{"compound": "GaSiO₃", "space_group": "No. 88", "system": "neutral O monovacancy", "method": "DFT (r2SCAN)", "ΔM_tot per vacancy [μ_B]": 0.00}